Computed values

| compound | symmetry | system | theory | remark | mean outward shift of the defect site's first shell of neighbours [Å] | largest shift of a host atom [Å] |
|---|---|---|---|---|---|---|
| tetragonal GeSe₂ | I4̄2d, tetragonal | neutral Ge monovacancy, supercell of 30 atoms | r²SCAN | - | -0.588 | 0.937 |
| Sc5Rh4Sn | P4/mmm | neutral Sn-on-Rh antisite (site 2 of 2), 40-atom cell | r²SCAN | - | 0.113 | 0.141 |
| triclinic titanium niobium tantalum carbide TiNb₄TaC₆ | P1, triclinic | neutral Nb monovacancy (site 4 of 4), supercell of 36 atoms | r²SCAN | - | 0.043 | 0.132 |
| hexagonal calcium vanadium boride CaVB₄ | P6/mmm, hexagonal | neutral B monovacancy, supercell of 24 atoms | r²SCAN | - | 0.090 | 0.116 |
| rhombohedral Ga₃Al₄P₄As₃ | R3m, rhombohedral | neutral As on the Ga site (site 1 of 3), supercell of 42 atoms | r²SCAN | - | 0.136 | 0.143 |
| ZnCrAlS4 | Imma | neutral Cr-on-Al antisite, 28-atom cell | r²SCAN | - | 0.002 | 0.004 |
| tetragonal potassium silver vanadium oxide KAg₂VO₄ | I4̄2m, tetragonal | neutral vanadium monovacancy, supercell of 32 atoms | r²SCAN | - | 0.316 | 0.318 |
| orthorhombic tin germanide SnGe₃ | Pmm2, orthorhombic | neutral Ge monovacancy (next to 2 Ge and 2 Sn), supercell of 32 atoms | r²SCAN | - | -0.426 | 0.522 |
| Sr3AsClBr2 | P4/mmm | neutral Cl-on-Br antisite, 28-atom cell | r²SCAN | - | -0.063 | 0.065 |
| rhombohedral TiMo₂Si₂C₅ | R3m, rhombohedral | neutral Si monovacancy (site 1 of 2), supercell of 40 atoms | r²SCAN | - | 0.402 | 0.486 |
| hexagonal tantalum niobium vanadium nitride TaNb₂VN₄ | P6̄m2, hexagonal | neutral Nb on the vanadium site, supercell of 32 atoms | r²SCAN | - | 0.041 | 0.044 |
| Ba3SrFe2O9 | P-3m1 | neutral O vacancy (6-fold site), 45-atom cell | r²SCAN | not the ground state | 0.087 | 0.346 |
| TiNbMo6 | Amm2 | neutral Mo vacancy (site 4 of 4), 32-atom cell | r²SCAN | - | -0.033 | 0.082 |
| tetragonal YAuBi₂ intermetallic | P4/mmm, tetragonal | neutral Au on the Y site, supercell of 32 atoms | r²SCAN | - | -0.044 | 0.223 |
| orthorhombic indium gallium antimonide InGaSb₂ | C222, orthorhombic | neutral Ga monovacancy (site 1 of 2), supercell of 36 atoms | r²SCAN | - | 0.130 | 0.258 |
| tetragonal titanium sulfide TiS₂ | I4/m, tetragonal | neutral S monovacancy (site 1 of 2), supercell of 36 atoms | r²SCAN | - | 0.366 | 0.412 |
| rhombohedral tantalum niobium carbide TaNb₅C₃ | R3, rhombohedral | neutral Nb monovacancy (site 3 of 3), supercell of 36 atoms | r²SCAN | - | 0.061 | 0.081 |
| tetragonal Sr₂Mg₂SiGe | P4mm, tetragonal | neutral Mg on the Ge site, supercell of 24 atoms | r²SCAN | - | 0.058 | 0.139 |
| CdSn2S3 | Imm2 | neutral S vacancy (4-fold site), 30-atom cell | r²SCAN+rVV10 | - | -0.353 | 0.713 |
| tetragonal cobalt palladium selenide Co₄PdSe₈ | I4̄m2, tetragonal | neutral Co monovacancy, supercell of 26 atoms | r²SCAN | - | 0.010 | 0.401 |
| rhombohedral calcium scandium nickel oxide CaSc₄NiO₈ | R3m, rhombohedral | neutral Ca monovacancy, supercell of 56 atoms | r²SCAN | - | 0.044 | 0.262 |
| hexagonal yttrium aluminum antimonide Y₆AlSb₂ | P6̄2m, hexagonal | neutral Y monovacancy (11-fold site), supercell of 27 atoms | r²SCAN | - | -0.024 | 0.410 |
| rhombohedral SnZnGe₂O₆ | R3, rhombohedral | neutral Sn monovacancy, supercell of 40 atoms | r²SCAN | - | -0.212 | 0.990 |
| tetragonal Zr₄FeCu₃ intermetallic | P4/mmm, tetragonal | neutral Cu monovacancy (site 1 of 2), supercell of 32 atoms | r²SCAN | - | -0.057 | 0.136 |